alpha-Al2O3 (R-3c), C on O's site next to Cl on O's site, charge 0, spin 1/2, about C1 symmetry, nucleus: Cl with 4 Al at 2.15 to 2.28 Å, part of the defect, 2.62 Å from the atom with the most spin by HSE06 hybrid DFT → quadrupole coupling eQVzz/h of ³⁵Cl 13.1 MHz, field-gradient asymmetry η 0.55, net spin on the atom (in its Voronoi cell) 0.058 electrons, net s spin on the atom (in its PAW sphere) 0.007 electrons, net p spin on the atom (in its PAW sphere) 0.025 electrons, net d spin on the atom (in its PAW sphere) 0.012 electrons
m-ZrO<sub>2</sub>, complex formed by an aluminum substitutional on zirconium and a chlorine substitutional on oxygen (AlZr–ClO), charge +1, spin 1/2, on the O site with 3 Zr at a mean 2.09 Å, about C1 symmetry, nucleus: Cl with 1 Al at 2.31 Å, 2 Zr at 2.52 to 2.55 Å and 1 O at 2.63 Å, part of the defect, 2.63 Å from the atom with the most spin by PBEsol on HSE06 geometries (remark: this charge is never the stable one) → quadrupole coupling eQVzz/h of ³⁵Cl 18.7 MHz, net spin on the atom (in its Voronoi cell) 0.068 electrons